First-principles data

With LDA, we obtain for Ga15Ge2As10Sb3 (P1, #1) (far configuration) a shortest distance between the two Ge atoms of 6.795 Å. Calculations on Ga2B4GeP5 (Cm, #8) (pair in the close arrangement) with PBEsol yield a shortest distance between the two Ge atoms of 3.203 Å.